Calculated properties

Compound  System  Theory  Remark  Result
SiHBr₂* dissociation into SiBr₂* and H* on the Si-terminated C49-TiSi₂(021) surface (a < c < b)  -  harmonic transition-state theory on RPBE//rev-vdW-DF2  -  log10(kf/s⁻¹) at 200 °C 8.7; log10(kf/s⁻¹) at 300 °C 9.5; log10(kf/s⁻¹) at 400 °C 10.0; log₁₀(k_−1/s⁻¹), reverse step, per site with θ = 1 for each reacting adsorbate, T = 300 °C 6.5
amorphous phase of Y₂O₃  reaction Y-O + H2O → Y-OH + H-O of one molecule with one Y-O bond, at one 3.91 Å bond picked for a low transition state, with the attacked Y bonded to 5 O, and the leaving O to 3 Y at angles of 81°, 89° and 136° to the bond, in the product  r2SCAN+rVV10  a learned potential made the glass; other bonds change too; the molecule falls apart with no barrier; the attacked bond doesn't fully break  interatomic distance from the attacked Y center to the leaving-group O 4.06 angstrom; Y–O distance (attacked atom to the molecule's O) 2.35 angstrom; distance between the attacking molecule's oxygen and the transferring hydrogen 1.31 angstrom; distance between the leaving-group oxygen and the transferring hydrogen 1.11 angstrom
polar orthorhombic (Pca21) HfO₂ with Ce on 12.5% of the cation sites  stress-free, Hf₂₈Ce₄O₆₄ SQS supercell, one configuration  r2SCAN+rVV10  -  crystal volume per cation-sublattice site 34.13 Å3; mean polar off-site displacement of the anion sublattice from fluorite 0.268 angstrom
Hf(NH₂) adsorbed on HfN(100) exposing both Hf and N atoms  -  rev-vdW-DF2  -  d(Hf_ads–N_surf), shortest 2.08 angstrom; nearest-neighbor distance from adsorbate Hf to surface Hf 3.10 angstrom; d(N_ads–Hf_surf), shortest 2.31 angstrom; d_Hf–N of the adsorbed species 2.15 angstrom; d_N–H of the adsorbed species 1.03 angstrom
amorphous In-Ga-Zn oxide (In:Ga:Zn = 2:2:1)  O atom (bonded to 2 In and 2 Zn; 3.57 Å from the defect) at interstitial H (charge +1; as a hydroxyl; nearest metals In at 2.5 Å, In at 2.7 Å, In at 2.7 Å, In at 2.7 Å and Zn at 2.7 Å)  r2SCAN  not checked against measurements; a learned potential made the glass; includes a lasting rearrangement of the glass; without the cell's charged background, about 0.2 eV higher per unit of positive charge; with the core hole its sign may differ  O 1s binding energy shift in the initial-state approximation, relative to the O mean in the pristine film -0.18 eV; O 1s BE shift (initial state only, same atom, defective minus pristine) 0.00 eV
the gas-phase ion-pair formation e⁻ + CoOCl → CoO⁺ + Cl⁻ + e⁻  -  CCSD(T)//ωB97X-D3(BJ)  not checked against measurements; some of this molecule's thresholds have a large triples correction  reaction threshold energy from thermochemistry at 0 K 9.19 eV
c-Si  In_Si-Oᵢ, charge +1, Cs symmetry, atom: the defect's O, with 2 Si as neighbours  r2SCAN  the structure may be metastable in r2SCAN  ∠(Si–O–Si) 142 °
gas-phase reaction BMe2(OH) → BMe(OH) + Me  -  a collision-limit estimate on ωB97M(2)//PBE0-D3(BJ)  not checked against measurements  common logarithm of an upper bound on the high-pressure-limit rate constant in s⁻¹ at 200 °C -29.7; common logarithm of an upper bound on the high-pressure-limit rate constant in s⁻¹ at 300 °C -21.3; common logarithm of an upper bound on the high-pressure-limit rate constant in s⁻¹ at 400 °C -15.4